DFT results

| Formula | Space group | System | Method | Remark | Result |
|---|---|---|---|---|---|
| TaO | #166 | 8 GPa | DFT (r2SCAN) | - | calculated band gap Eg 0.00 eV |
| Pt₂BaAs | #122 | 1 GPa | DFT (r2SCAN) | doubtful | mean density of states in a window of roughly ±0.2 eV centred on EF 0.270 states/eV per atom |
| Pb4SnSe2Te3 | R3m | -3% biaxial strain in the (0001) plane | GFN1-xTB (tight binding) | - | minimum optical phonon frequency ω_min at the Γ point (imaginary modes negative) 29.85 cm^-1 |
| Pb₃SnMo₄O₁₆ | #146 | - | DFT (PBEsol) | doubtful | electron effective mass m* 2.97 m_0 |